LiSrCuCl3F3 (P1) / r²SCAN (remark: not the ground state) / mean distance from Cl to its 2 nearest neighbours: 2.387 Å
K3BrCl2F6 (C2/m) / PBEsol / mean distance from Cl to its 2 nearest neighbours: 1.869 Å / mean distance from Br to its 2 nearest neighbours: 1.973 Å